{"compound": "GaInP₂ (gallium indium phosphide)", "space_group": "P3m1, No. 156", "lab value": "Ga0.5In0.5P (alloy, F-43m): hole mobility = 40 cm²/(V s) (1e+18 carriers per cm³, 300 K, p-type, Zn-doped)", "method": "PBEsol on HSE06 bands+SOC", "remark": "doubtful", "basal-plane hole mobility at 300 K [cm²/(V s)]": 201.1}
{"compound": "aluminium nitride", "lab value": "hole mobility = 14 cm²/(V s) (wurtzite, highest value), hole mobility = 14 cm²/(V s) (wurtzite, 300 K, intrinsic)", "method": "PBEsol on HSE06 bands+SOC", "basal-plane hole mobility at 300 K [cm²/(V s)]": 26.52, "hole drift mobility μ_p (∥ c, T = 300 K) [cm²/(V s)]": 153.4, "hole mobility along the stress direction at 300 K [cm²/(V s)]": 26.52, "mean hole mobility transverse to the applied stress at 300 K [cm²/(V s)]": 89.94}
{"compound": "InAlN₂ (indium aluminum nitride)", "space_group": "R3m, No. 160", "method": "PBEsol on HSE06 bands+SOC", "basal-plane hole mobility at 300 K [cm²/(V s)]": 66.67, "hole drift mobility μ_p (∥ c, T = 300 K) [cm²/(V s)]": 12.97, "average hole drift mobility in the plane of strain at 300 K [cm²/(V s)]": 66.67, "300 K hole mobility in the direction normal to the strained plane [cm²/(V s)]": 12.97}
{"compound": "2H-stannic sulfide", "space_group": "P3̄m1, No. 164", "method": "PBEsol on HSE06 bands+SOC", "basal-plane hole mobility at 300 K [cm²/(V s)]": 5.672, "hole drift mobility μ_p (∥ c, T = 300 K) [cm²/(V s)]": 36.02, "average hole drift mobility in the plane of strain at 300 K [cm²/(V s)]": 5.672, "300 K hole mobility in the direction normal to the strained plane [cm²/(V s)]": 36.02}
{"compound": "CaGaSiH", "space_group": "P3m1, No. 156", "method": "PBEsol on HSE06 bands+SOC", "basal-plane hole mobility at 300 K [cm²/(V s)]": 468.2, "hole drift mobility μ_p (∥ c, T = 300 K) [cm²/(V s)]": 329.4, "average hole drift mobility in the plane of strain at 300 K [cm²/(V s)]": 468.2, "300 K hole mobility in the direction normal to the strained plane [cm²/(V s)]": 329.4}
{"compound": "Zn₂STe", "space_group": "P4̄m2, No. 115", "method": "PBEsol on HSE06 bands+SOC", "basal-plane hole mobility at 300 K [cm²/(V s)]": 222.8, "hole drift mobility μ_p (∥ c, T = 300 K) [cm²/(V s)]": 106.0, "average hole drift mobility in the plane of strain at 300 K [cm²/(V s)]": 222.8, "300 K hole mobility in the direction normal to the strained plane [cm²/(V s)]": 106.0}
{"compound": "Zn₂SSe", "space_group": "P3m1, No. 156", "method": "PBEsol on HSE06 bands+SOC", "basal-plane hole mobility at 300 K [cm²/(V s)]": 100.8, "hole drift mobility μ_p (∥ c, T = 300 K) [cm²/(V s)]": 27.30, "average hole drift mobility in the plane of strain at 300 K [cm²/(V s)]": 100.8, "300 K hole mobility in the direction normal to the strained plane [cm²/(V s)]": 27.30}
{"compound": "NaInSe2", "space_group": "R-3m", "method": "PBEsol on HSE06 bands+SOC", "basal-plane hole mobility at 300 K [cm²/(V s)]": 14.93, "hole drift mobility μ_p (∥ c, T = 300 K) [cm²/(V s)]": 2.358, "average hole drift mobility in the plane of strain at 300 K [cm²/(V s)]": 14.93, "300 K hole mobility in the direction normal to the strained plane [cm²/(V s)]": 2.358}
{"compound": "AlBN2", "space_group": "P-4m2", "method": "PBEsol on HSE06 bands+SOC", "basal-plane hole mobility at 300 K [cm²/(V s)]": 106.3, "hole drift mobility μ_p (∥ c, T = 300 K) [cm²/(V s)]": 65.81, "average hole drift mobility in the plane of strain at 300 K [cm²/(V s)]": 106.3, "300 K hole mobility in the direction normal to the strained plane [cm²/(V s)]": 65.81}
{"compound": "SrGaSiH", "space_group": "P3m1, No. 156", "method": "PBEsol on HSE06 bands+SOC", "basal-plane hole mobility at 300 K [cm²/(V s)]": 272.2, "hole drift mobility μ_p (∥ c, T = 300 K) [cm²/(V s)]": 202.5, "average hole drift mobility in the plane of strain at 300 K [cm²/(V s)]": 272.2, "300 K hole mobility in the direction normal to the strained plane [cm²/(V s)]": 202.5}
{"compound": "wurtzite GaN", "space_group": "P63mc", "lab value": "hole mobility = 30 cm²/(V s) (wurtzite, highest value), hole mobility = 30 cm²/(V s) (wurtzite, 300 K), hole mobility = 30 cm²/(V s) (wurtzite)", "method": "PBEsol on HSE06 bands+SOC", "basal-plane hole mobility at 300 K [cm²/(V s)]": 64.87, "hole drift mobility μ_p (∥ c, T = 300 K) [cm²/(V s)]": 49.56, "hole mobility along the stress direction at 300 K [cm²/(V s)]": 49.56, "mean hole mobility transverse to the applied stress at 300 K [cm²/(V s)]": 64.87}
{"compound": "2H-carborundum", "space_group": "P6₃mc, No. 186", "lab value": "SiC (4H, P63mc): hole mobility = 120 cm²/(V s) (in the basal plane, 298 K), hole mobility = 115 cm²/(V s) (along c, 298 K, light doping, 1e14 cm-3), hole mobility = 120 cm²/(V s) (300 K, maximum)", "method": "PBEsol on HSE06 bands+SOC", "basal-plane hole mobility at 300 K [cm²/(V s)]": 141.7, "hole drift mobility μ_p (∥ c, T = 300 K) [cm²/(V s)]": 120.0, "average hole drift mobility in the plane of strain at 300 K [cm²/(V s)]": 141.7, "300 K hole mobility in the direction normal to the strained plane [cm²/(V s)]": 120.0}
{"compound": "rhombohedral tetraaluminium tricarbide", "space_group": "R3̄m, No. 166", "method": "PBEsol on HSE06 bands+SOC", "basal-plane hole mobility at 300 K [cm²/(V s)]": 28.39, "hole drift mobility μ_p (∥ c, T = 300 K) [cm²/(V s)]": 10.96, "average hole drift mobility in the plane of strain at 300 K [cm²/(V s)]": 28.39, "300 K hole mobility in the direction normal to the strained plane [cm²/(V s)]": 10.96}
{"compound": "indium mononitride", "lab value": "hole mobility = 30 cm²/(V s) (wurtzite, 300 K)", "method": "PBEsol on HSE06 bands+SOC", "basal-plane hole mobility at 300 K [cm²/(V s)]": 55.94, "hole drift mobility μ_p (∥ c, T = 300 K) [cm²/(V s)]": 41.37, "average hole drift mobility in the plane of strain at 300 K [cm²/(V s)]": 55.94, "300 K hole mobility in the direction normal to the strained plane [cm²/(V s)]": 41.37}
{"compound": "SrAlGeH", "space_group": "P3m1, No. 156", "method": "PBEsol on HSE06 bands+SOC", "basal-plane hole mobility at 300 K [cm²/(V s)]": 266.3, "hole drift mobility μ_p (∥ c, T = 300 K) [cm²/(V s)]": 160.3, "average hole drift mobility in the plane of strain at 300 K [cm²/(V s)]": 266.3, "300 K hole mobility in the direction normal to the strained plane [cm²/(V s)]": 160.3}
{"compound": "InGaAlN3", "space_group": "P3m1", "method": "PBEsol on HSE06 bands+SOC", "basal-plane hole mobility at 300 K [cm²/(V s)]": 42.39, "hole drift mobility μ_p (∥ c, T = 300 K) [cm²/(V s)]": 2.991, "average hole drift mobility in the plane of strain at 300 K [cm²/(V s)]": 42.39, "300 K hole mobility in the direction normal to the strained plane [cm²/(V s)]": 2.991}